First-principles data

triclinic Al<sub>6</sub>Ca<sub>6</sub>Ga<sub>6</sub>Hf<sub>6</sub>La<sub>6</sub>O<sub>48</sub>SbSc [No. 1]
functional: HSE06, with a core hole
spread of O 1s binding energies across sites (HSE06): 0.99 eV

rhombohedral Ga<sub>12</sub>La<sub>12</sub>O<sub>48</sub>SbSc<sub>7</sub> [No. 148], element: O
functional: HSE06, with a core hole
spread of O 1s binding energies across sites (HSE06): 0.19 eV

monoclinic La<sub>5</sub>O<sub>12</sub>W<sub>2</sub> [No. 12]
functional: HSE06, with a core hole
spread of O 1s binding energies across sites (HSE06): 1.46 eV